First-principles data

Sn3(PO4)P (space group P3) was studied in r2SCAN+rVV10 (remark: the crystal is unstable), where its energy cost of O2 loss equals 5.48 eV per molecule.
Within r2SCAN+U, AcFeO6SrTa (space group No. 2) is found to have an energy cost of O2 loss of 6.77 eV per molecule and a first-stage gravimetric O2 release capacity of 2.5 %.
Within r²SCAN, BaBi2O6 (space group No. 162) is found to have an energy cost of O2 loss of 0.28 eV per molecule and a first-stage gravimetric O2 release capacity of 1.8 %.
Within r2SCAN+U, melilite FeO7Si2Sr2 is found to have an energy cost of O2 loss of 6.00 eV per molecule and a first-stage gravimetric O2 release capacity of 4.0 %.